{"formula": "HfZr", "sg": "P-6m2", "case": "(11-20) surface, 9.5 Å film", "xc": "PBE", "work function [eV]": 3.14}
{"formula": "GaAl2", "sg": "C2/c", "case": "(001) surface, 6.9 Å film", "xc": "PBEsol", "work function [eV]": 4.03}
{"formula": "Mn1 Ni1 Zn2 (110)", "sg": "P4/mmm, no. 123", "case": "3.7 Å film", "xc": "LDA", "work function [eV]": 4.70}
{"formula": "L12 ScPt₃ (111)", "case": "6.9 Å film", "xc": "PBE", "work function [eV]": 4.85}
{"formula": "Cd2 F1 N1 (112̄0)", "sg": "R3̄m, no. 166", "case": "3.5 Å film", "xc": "AM05", "work function [eV]": 4.25}
{"formula": "Ga1 Se3 Y1", "sg": "P3m1, no. 156", "case": "sheet, 1 layer", "xc": "LDA", "remark": "doubtful", "work function [eV]": 6.65}
{"formula": "Nb1 Se2", "case": "sheet, under +0.5% of biaxial strain in its plane", "xc": "r2SCAN", "work function [eV]": 5.66}
{"formula": "C2 Pb3 Si1", "sg": "P3m1, no. 156", "case": "sheet, 1 layer", "xc": "LDA", "remark": "doubtful", "work function [eV]": 4.78}
{"formula": "Fe1 Li1 S1 Se1 (112̄0)", "sg": "P3m1, no. 156", "case": "7.0 Å film", "xc": "PBEsol", "remark": "doubtful", "work function [eV]": 4.72}
{"formula": "MnNiAl", "sg": "P63/mmc", "case": "(11-20) surface, 8.3 Å film", "xc": "LDA", "work function [eV]": 4.76}
{"formula": "Ag1 Au1 Ba2 Bi2 (112̄0)", "sg": "P6̄m2, no. 187", "case": "7.5 Å film", "xc": "PBEsol", "work function [eV]": 3.23}
{"formula": "TiAl3-type TaPd₃ (100)", "case": "3.9 Å film", "xc": "PBE", "work function [eV]": 4.89}
{"formula": "IrCoSi4", "sg": "P4/mmm", "case": "(101) surface, 6.4 Å film", "xc": "PBE", "work function [eV]": 5.01}
{"formula": "N1 V1 (110)", "sg": "F4̄3m, no. 216", "case": "13.8 Å film", "xc": "r²SCAN+rVV10", "work function [eV]": 4.52, "experimental value": "N1 V1 (Fm-3m): work function = 2.75 eV (thermionic emission)"}
{"formula": "Bi4 Ge1 Se8 Sn1", "sg": "Cm, no. 8", "case": "sheet, 2 layers", "xc": "PBE+D3(BJ)", "remark": "doubtful: the k-mesh, or the interpolation on it, may be too coarse", "work function [eV]": 5.57}
{"formula": "As2 La1 Pd2 (100)", "sg": "I4/mmm, no. 139", "case": "8.7 Å film", "xc": "r2SCAN", "work function [eV]": 3.95}